Task: estimate the DFT (LDA) result for the orthorhombic NiSi (001) surface (No. 62) (d_slab = 13.7 Å).
Answer: nearest-neighbor distance averaged over all atoms 2.243 Å, distance between the top and bottom atomic planes of the slab 12.25 Å and shortest interatomic contact 2.214 Å

Q: What does DFT-PBE give for the (100) surface of Zn3Ge (I4/mmm) (4.0 Å film)?
A: The nearest-neighbor distance averaged over all atoms is 2.766 Å, the distance between the top and bottom atomic planes of the slab is 2.116 Å and the shortest interatomic contact is 2.753 Å.

Task: estimate the DFT-PBE result for the (10-10) surface of wurtzite GaP (P63mc) (13.4 Å film).
Answer: nearest-neighbor distance averaged over all atoms 2.348 Å, distance between the top and bottom atomic planes of the slab 11.64 Å and shortest interatomic contact 2.270 Å

Task: estimate the DFT-PBE result for the ordered MgTe0.25Se0.75 (11-20) surface (No. 160) (d_slab = 10.8 Å).
Answer: nearest-neighbor distance averaged over all atoms 2.577 Å, distance between the top and bottom atomic planes of the slab 9.631 Å and shortest interatomic contact 2.508 Å

Q: What does DFT-r2SCAN give for the α-quartz GeO2 (0001) surface (No. 154) (d_slab = 7.6 Å)?
A: The nearest-neighbor distance averaged over all atoms is 1.753 Å, the distance between the top and bottom atomic planes of the slab is 5.542 Å and the shortest interatomic contact is 1.724 Å.

Q: What does DFT-PBEsol give for the (100) surface of PtNiGeSi (Pmn21) (3.5 Å film)?
A: The nearest-neighbor distance averaged over all atoms is 2.357 Å, the distance between the top and bottom atomic planes of the slab is 2.914 Å and the shortest interatomic contact is 2.316 Å.

Task: estimate the DFT (LDA) result for the monoclinic AlGaO3 (001) surface (d_slab = 11.0 Å).
Answer: nearest-neighbor distance averaged over all atoms 1.832 Å, distance between the top and bottom atomic planes of the slab 9.639 Å and shortest interatomic contact 1.806 Å

Q: What does rev-vdW-DF2 give for a sheet of FeSe (P4/nmm) (2 layers) (remark: doubtful)?
A: The nearest-neighbor distance averaged over all atoms is 2.299 Å, the thickness d from the bottommost to the topmost atom is 8.317 Å and the average spacing between adjacent layers is 5.505 Å.

Q: What does DFT-PBEsol give for the orthorhombic BaI2 (001) surface (d_slab = 15.9 Å)?
A: The nearest-neighbor distance averaged over all atoms is 3.423 Å, the distance between the top and bottom atomic planes of the slab is 16.88 Å and the shortest interatomic contact is 3.416 Å.

Q: What does PBE+D3(BJ) give for a 2D sheet of rhombohedral Bi2Se3 (No. 166) (1-layer)?
A: The nearest-neighbor distance averaged over all atoms is 2.899 Å, the thickness d from the bottommost to the topmost atom is 7.045 Å and the lattice constant a is 4.117 Å.

Task: estimate the PBE+D3(BJ) result for a 2D sheet of VSe2 (No. 164) (2-layer).
Answer: nearest-neighbor distance averaged over all atoms 2.473 Å, thickness d from the bottommost to the topmost atom 9.190 Å and average spacing between adjacent layers 6.011 Å

Q: What does DFT-PBE give for the SnZrSe4 (110) surface (No. 74) (d_slab = 10.9 Å)?
A: The nearest-neighbor distance averaged over all atoms is 2.613 Å, the distance between the top and bottom atomic planes of the slab is 9.172 Å and the shortest interatomic contact is 2.551 Å.

Q: What does DFT-PBE give for the (11-20) surface of Hg4ZnS5 (R3m) (4.2 Å film)?
A: The nearest-neighbor distance averaged over all atoms is 2.431 Å, the distance between the top and bottom atomic planes of the slab is 2.534 Å and the shortest interatomic contact is 2.267 Å.

Q: What does DFT-PBEsol give for the Hf2S (10-10) surface (No. 194) (d_slab = 11.6 Å)?
A: The nearest-neighbor distance averaged over all atoms is 2.561 Å, the distance between the top and bottom atomic planes of the slab is 10.40 Å and the shortest interatomic contact is 2.503 Å.

Task: estimate the DFT-PBE result for the MoNb (100) surface (No. 65) (d_slab = 12.9 Å).
Answer: nearest-neighbor distance averaged over all atoms 2.719 Å, distance between the top and bottom atomic planes of the slab 11.22 Å and shortest interatomic contact 2.640 Å

Q: What does DFT-PBE give for the IrHfSi2 (100) surface (No. 31) (d_slab = 4.0 Å)?
A: The nearest-neighbor distance averaged over all atoms is 2.485 Å, the distance between the top and bottom atomic planes of the slab is 2.262 Å and the shortest interatomic contact is 2.404 Å.